crystal  space group  functional  calculated E_gap [eV]
UY2K3Te6  No. 12  HSE  1.36